First-principles data

[HISS] Sn on Ga's site with added H near the interface of amorphous SiO2 on β-Ga2O3(-201), depth 2.6 Å in β-Ga₂O₃ (from interface 1) (remark: one site in one model; its depth differs with its charge; not checked against measurements): Eb(H) at constant q = +1 (vs. free H atom, Eb > 0 means bound) = 1.27 eV
[HSE06 on r2SCAN geometries] amorphous Ga-Zn oxide (Ga:Zn = 1:5), O atom (bonded to 4 Zn; 2.92 Å from the defect) (the lower in coupling of 2 such) at an O vacancy holding one H (charge +1; as H on metal; the missing O was bonded to 5 Zn; nearest metals Zn at 1.9 Å, Zn at 2.3 Å, Zn at 2.3 Å, Zn at 2.4 Å and Zn at 2.7 Å) (remark: such values missed their lab check; a learned potential made the glass): C_Q(¹⁷O) = -4.32 MHz
[binary-encounter-Bethe (BEB) theory on G0W0 levels//ωB97X-D3(BJ)] gaseous C2HF3, name: trifluoroethylene (remark: not checked against measurements): total electron-impact ionization cross section at 12 eV = 0.119 Å², total electron-impact ionization cross section at 15 eV = 0.362 Å², total electron-impact ionization cross section at 20 eV = 1.17 Å², total electron-impact ionization cross section at 30 eV = 3.31 Å², total electron-impact ionization cross section at 50 eV = 5.71 Å², total electron-impact ionization cross section at 70 eV = 6.70 Å²
[optB88-vdW//rev-vdW-DF2] the reaction (CH3)3CNH2* → CH3C(CH2)(CH3)NH2* + H* on Ru(0001) precovered with 7.9 NH per nm², 1.02 nm² cell (remark: the same calculation in rev-vdW-DF2 missed its lab check on clean surfaces' barriers; the layer rearranges into a higher form than its reference, and a lower one may exist): energy barrier for the surface reaction from the adsorbed initial state = 0.94 eV